Calculated properties

ErRh3Ir3Ge4 (space group P-6m2) by r2SCAN meta-GGA (remark: 4f moments left out) => total magnetic moment per atom 0.00 μB per atom
kosmochlor (NaCrSi$_2$O$_6$) by DFT (PBE) => theoretical smallest direct gap 2.11 eV